DFT results

Formula, Space group, Case, Theory, Remark, Result
HF attack on a Sc(OH)2(H2O)-NHSc(OH)2(H2O) cluster representing ScN with Sc–N bond rupture in aqueous medium, -, "1 M etchant, 3 more waters treated explicitly, bond from the metal to the incoming group forms first", B3LYP-D4/C-PCM, "this method missed its lab check; the metal has fewer neighbors than in many solids, so may react far more easily than its film; the metal may hold too few waters; ωB97M-V's barriers on metals are below measured ones; forms with a further bridge, which can be much lower, were left out", free energy difference at 25 °C between the two points that fix the ωB97M-V barrier (upper minus lower) 60.7 kJ/mol
cubic diamond (carbon), -, "C self-interstitial adjacent to the H interstitial, charge -1, Cs symmetry, local vibrational mode: the highest of 7 found about its light atoms, mainly a stretch of C-H", RPBE at r²SCAN's lattice, -, harmonic wavenumber 3708 cm^-1
amorphous hydrogenated silicon with 10 at.% hydrogen content (simulated as H12Si108), -, "reaction Si-H + H2O → Si-OH + H2 of one molecule with one Si-H bond, at one 1.5 Å bond picked as typical, with the attacked Si bonded to 2 H and 2 Si, and the leaving H to 1 Si", transition-state theory on r²SCAN+rVV10, not checked against measurements; a learned potential made the glass; some cells of the glass have a lower form; no tunnelling or back reaction, "lg r at 400 °C (reaction frequency r per bond in s⁻¹, gas uptake equilibrated at 1 bar) -4.2; lg r at 900 °C (reaction frequency r per bond in s⁻¹, gas uptake equilibrated at 1 bar) 0.0"
"Ru(0001), with a full layer of H in fcc hollows", -, "C atom (in C6H19N2Si, which has no bond to the surface; bonded to 3 H and Si; C-Si 1.87 Å) of reacted SiMe2(NMe2)2 (turned into C6H19N2Si (with H from the slab, with no bond to the surface)), coverage 0.99 per nm²", r²SCAN on r²SCAN+rVV10 geometries, "other products may be lower; a charge-transfer final state, so the main line may lie higher", "Bader charge on C in the core-hole state, including the charge of the hole -1.54 e; Bader electron gain ΔN of the adsorbate in response to core ionization (overestimates the transferred charge) 0.78"
α-quartz silicon(IV) oxide, "P3221, No. 154", "Zr substituting for Si adjacent to an O-site vacancy, charge +1, spin 1/2, about C1 symmetry, nucleus: O with 2 Si at 1.58 to 1.64 Å, 1.58 Å from the atom with the most spin", HSE, this charge is never the stable one, l = 1 component of the spin population in the atom's PAW sphere 0.054 electrons
"amorphous Si3N4 film surface with NH2 and NH site densities of 4.3 and 4.3 nm⁻², respectively", -, "reaction N-H* + Ru(EtCp)2 → N-Ru(EtCp)* + EtCpH (Ru(EtCp)2 = bis(ethylcyclopentadienyl)ruthenium) at a full inhibitor layer of acetylacetone (enol) (bound by Hacac + NH2* → C5H7O2* + NH3; 3.4 per nm²), less one molecule per cell,, 1.16 nm² slab cell, gas phase at 10 Pa", transition-state theory on ωB97M-V//r²SCAN+rVV10, not checked against measurements; its edge-sharing tetrahedra may be unusually reactive; one patch of a glass that a learned potential made; the slab has a lower form; with estimated vibrations, "log10(net TOF / s⁻¹) at 150 °C, without competing reactions -33.4; log10(net TOF / s⁻¹) at 250 °C, without competing reactions -27.3; log10(net TOF / s⁻¹) at 350 °C, without competing reactions -23.2"
the aqueous cleavage of the Si-N bond of Si(OH)3-NHSi(OH)3 (a cluster model of silicon nitride) by F⁻, -, "3 further explicit waters, etchant at 1 mol/L, associative path", LC-ωPBE-D3(BJ)/SMD//B3LYP-D4, this method missed its lab check, "relative Gibbs energy of the post-reaction complex (25 °C, separated reactants as zero) -5.2 kJ/mol"
t-phase ZrO2 (P42/nmc) with 12.5% Bi (cation-site basis) and 3.12% compensating O vacancies (O-site basis), -, "zero stress, one Zr28Bi4O62 special quasirandom structure (SQS)", r²SCAN+rVV10, "not checked against measurements; the tetragonal cell is distorted, and is tetragonal only on average", Hill-averaged bulk modulus 182 GPa; arithmetic mean of the Voigt and Reuss shear moduli 66 GPa